Calculated properties

LAK ΔSCF on r2SCAN geometries gives a hydroxyl's O at interstitial H (charge +1) in amorphous In-Ga-Zn oxide (In:Ga:Zn = 2:1:3) (remark: a learned potential made the glass; some sites include a lasting rearrangement of the glass) a 1σ spread of the O 1s core-level binding-energy shift over 8 sites of 0.48 eV.